Computed values

When Cu on Pd(100) at −2% strain, at 400 K and 2 ML/s is calculated with PBE, the terrace diffusion barrier is 0.634 eV and the step-descent barrier is 0.487 eV.